| Compound | Symmetry | Case | Theory | Remark | Result |
|---|---|---|---|---|---|
| atomic H adsorbed on Ru/Si-terminated CsCl-type RuSi(110) precovered with 14.4 H per nm² | - | in-plane cell area 0.97 nm² | r2SCAN+rVV10//rev-vdW-DF2 | the same calculation in rev-vdW-DF2 missed its lab check on clean surfaces | formation energy relative to H2(g) -0.17 eV; adsorption energy penalty vs. the clean surface (positive = weaker binding) 0.11 eV |
| InP | - | Re at the In position (Re_In), M_tot = 1 μ_B at q = +1, M_tot = 0 μ_B at q = 0 | HSE06 + one-dimensional multiphonon theory | from an extrapolated curve; other routes probably dominate; such values missed their lab check badly, and real capture can be far faster | direct multiphonon hole capture cross-section at 300 K, charge state 0 9e-24 cm²; direct multiphonon hole capture cross-section at 450 K, charge state 0 1e-22 cm²; Cp (300 K, direct multiphonon capture, defect charge q = 0 before capture) 1.3e-16 cm³/s; activation energy of the hole capture cross section near 300 K for charge state 0 0.15 eV |
| amorphous InGaO_x (In/Ga = 2/1) | - | O atom (bonded to 2 In and 2 Ga; 2.31 Å from the defect) at an O vacancy holding one H (charge -1; as H on metal; the missing O was bonded to 1 In and 2 Ga; nearest metals Ga at 1.7 Å, Ga at 1.9 Å, In at 1.9 Å, In at 3.2 Å and In at 3.3 Å) | r²SCAN | not checked against measurements; a learned potential made the glass; it may ionize in a larger cell; metals trap two of the electrons, and in HSE06 such forms are almost never as stable as charge +1; without the cell's charged background, about 0.2 eV higher per unit of positive charge; with the core hole its sign may differ | O 1s binding energy shift in the initial-state approximation, relative to the O mean in the pristine film 0.53 eV; initial-state O 1s core-level shift (CLS) from the same atom's binding energy in the pristine structure 0.10 eV |
| 4H-SiC | P63mc | Si on C's site next to vanadium (V, which isn't a vacancy) on Si's site, 4H polytype, charge +1, on the C site with 4 Si at 1.89 Å and the Si site with 4 C at 1.88 to 1.89 Å | r²SCAN | such values missed their lab check; the frozen core may make Si's shifts 10 to 20% too large | Si 2p EB(defective) − EB(pristine) in the initial-state picture for an atom 1.1 Å from the defect centre -1.94 eV; mean initial-state Si 2p binding energy shift of 3 atoms at 2.9 Å from the defect centre, relative to the pristine crystal -0.17 eV; mean initial-state Si 2p binding energy shift of 3 atoms at 3.5 Å from the defect centre, relative to the pristine crystal 0.65 eV |
| elementary step H2O* ⟶ OH* + H* on a Rh(211) surface precovered with hexafluoroacetylacetonate at 1.7 nm⁻² | - | 1.78 nm² cell, hfac: hexafluoroacetylacetonate | RPBE//rev-vdW-DF2 | not checked against measurements; the layer rearranges into a lower form than its reference; the layer has a lower arrangement that the search missed; the search may have missed a lower arrangement of the layer | reaction energy for separately adsorbed reactants and products -0.10 eV |
| surface reaction (CH3)3CNH2_ads → CH3C(CH2)(CH3)NH2_ads + H_ads on Mo(110) with 10.7 × 10¹⁴ cm⁻² of preadsorbed O | - | in-plane cell area 1.12 nm² | r2SCAN+rVV10//rev-vdW-DF2 | the same calculation in rev-vdW-DF2 missed its lab check on clean surfaces' barriers; the layer has a lower arrangement that the search missed; the layer rearranges into a higher form than its reference, and a lower one may exist | activation energy from the adsorbed reactant 1.01 eV; ΔETS relative to the clean surface (gas-phase reference for both) 0.30 eV |
| OH⁻-mediated Si–N bond scission in the SiCN model cluster SiF3-NHCH3 in water | - | second alternative to the lowest reaction path found, via an associative mechanism, 3 extra explicit waters, c(etchant) = 1 mol/L | ωB97M-V/C-PCM//B3LYP-D4 | this method missed its lab check; ωB97M-V's Si-N barriers are far below those from measured etch rates | effective activation Gibbs energy at 25 °C (maximum rise above the lowest preceding minimum, reactants included) 42.3 kJ mol⁻¹ |
| ZnGaInO4 | No. 10 | pair made of a Ga vacancy and antisite Zn on the Ga sublattice (V_Ga–Zn_Ga), cation-ordered cell, M = 0 μB at charge -2, M = 1 μB at charge -3, metastable structure in charge state -2 | HISS | one charge is never the lowest (negative U); may be a broken-symmetry spin state; a lower electronic state was found; the pair isn't bound at some charges; such values missed their lab check | Franck–Condon relaxation energy in charge state -2 after a vertical transition from charge state -3 1.19 eV; HR factor, q = -2, starting at the q = -3 geometry 42; effective vibrational quantum ħΩ at charge -2 along the generalized coordinate Q between charge states -2 and -3 24 meV; Franck–Condon relaxation energy in charge state -3 after a vertical transition from charge state -2 1.46 eV; HR factor, q = -3, starting at the q = -2 geometry 54; effective vibrational quantum ħΩ at charge -3 along the generalized coordinate Q between charge states -2 and -3 24 meV |
| amorphous SiO2 bearing 2.1 trimethylsiloxy (OSiMe3) groups and 2.1 OH groups per nm² | - | one impact of a neutral 25 eV Ar atom, perpendicular incidence, path 1.65 Å from H lying 1.5 Å above the top and 0.92 Å from O lying 1.2 Å below the top, slab temperature 0 K | r2SCAN molecular dynamics | one trajectory, not a mean; a learned potential made the glass | Ar projectile depth at deepest penetration (from the topmost host atom, positive downward) 3.60 Å; projectile–C d_min over the whole run 2.65 Å; projectile–H d_min over the whole run 1.84 Å; projectile–O d_min over the whole run 1.77 Å; projectile–Si d_min over the whole run 2.26 Å |
| titanium replacing aluminum at a Σ5 (210)[001] symmetrical tilt boundary in CsCl-structured RuAl | - | number of solute atoms per unit GB area = 0.84 nm⁻² | GGA-PBEsol | not checked against measurements; the solute's site lies off the boundary plane | energy of segregation from the same kind of site in bulk RuAl to the most stable site (negative if bound) -0.01 eV |
| F⁻-mediated scission of the Si-Si σ bond of SiH2-SiH2 in the cyclic cluster SiH2(SiH2)5 in water (model of amorphous silicon) | - | explicit solvation by 3 further H2O, 1 mol dm⁻³ etchant, by an associative mechanism | ωB97M-V/C-PCM//B3LYP-D4 | this method missed its lab check | effective activation Gibbs energy at 25 °C (maximum rise above the lowest preceding minimum, reactants included) 85.1 kJ mol⁻¹; log₁₀(k_TST/s⁻¹) per bond (25 °C, [etchant] = 1 M) -2.1 |
| La atom dissolved interstitially in amorphous MgAl2O4 | - | in charge state +3, EF = (E_VBM + E_CBM)/2, averaged over the most favourable site per cell | DD-PBE0 on r2SCAN geometries | not checked against measurements; a learned potential made the glass | E_sol (ref. free La atom) -8.48 eV |
| N on O's site in amorphous Ga-Zn oxide (Ga:Zn = 1:2) | - | at an O site originally bonded to Ga at 1.86 Å, Ga at 1.88 Å, Zn at 1.96 Å | HSE | a learned potential made the glass; not checked against measurements, and a related check on crystals missed; one site in one model | (+/−) transition level above the valence band 1.36 eV |
| the reaction HCHO* → CH2* + O* on Ru(0001) precovered with 1.3 hfac per nm² | - | 1.59 nm² cell, hfac: hexafluoroacetylacetonate | r2SCAN+rVV10//rev-vdW-DF2 | the same calculation in rev-vdW-DF2 missed its lab check on clean surfaces' barriers | activation energy from the adsorbed reactant 0.92 eV; reverse reaction barrier with respect to separately adsorbed products 2.31 eV |
| a single Mo adatom at a close-packed step of Pt(100) | - | - | r2SCAN+rVV10 | the adatom is metastable, as it's lower once it enters or rearranges the surface; functionals disagree on its spin | adatom energy at the step bottom relative to the terrace -0.293 eV |
| bare Al(111) | - | ordered monolayer of the phosphonic acid C11H26NO3P (R-PO(OH)2 → RPO3H* + ½ H2, R = 11-aminoundecyl), 4.84 molecules per nm², 1 per cell | rev-vdW-DF2 | not checked against measurements; a thicker slab binds a little more weakly | SAM formation energy per molecule vs the unfunctionalized surface and gas-phase precursor (negative if exothermic) -3.37 eV; area-normalised energy of reaction between the uncoated substrate and the vapour (negative when exothermic) -16.3 eV/nm² |